Simulation summary

RPBE predicts that a single In adatom at an A step (with a square microfacet) of Os(0001) has a step attachment energy at the ascending step edge, relative to the terrace (negative if bound to the step) of -0.874 eV.